Computed values

DFT (PBEsol) gives C2 Ta1 Ti1 (space group R-3m, No. 166) an atomic volume of 10.5 Å³ per atom.